Within r2SCAN meta-GGA, Hf (R-3m) is found to have a number of electrons in occupied 5d states per Hf atom of 3.0 and an occupied Hf 5d band center relative to the Fermi level of -1.66 eV.
BaZn2Sn2 (I4/mmm) was studied in r2SCAN meta-GGA, where its number of electrons in occupied 5p states per Sn atom equals 3.8 and its occupied Sn 5p band center relative to the Fermi level equals -2.70 eV.
YCr6S8 (R-3) was studied in r2SCAN meta-GGA, where its number of electrons in occupied 4d states per Y atom equals 1.6, its number of electrons in occupied 3d states per Cr atom equals 4.9, its occupied Cr 3d band center relative to the Fermi level equals -2.64 eV, its number of electrons in occupied 3p states per S atom equals 4.7 and its occupied S 3p band center relative to the Fermi level equals -4.24 eV.
CeRuPO (P4/nmm) was studied in r2SCAN meta-GGA, where its number of electrons in occupied 5d states per Ce atom equals 1.6, its occupied Ce 5d band center relative to the Fermi level equals -4.50 eV, its number of electrons in occupied 4f states per Ce atom equals 1.1, its occupied Ce 4f band center relative to the Fermi level equals -1.11 eV, its number of electrons in occupied 4d states per Ru atom equals 7.5 and its occupied Ru 4d band center relative to the Fermi level equals -2.96 eV.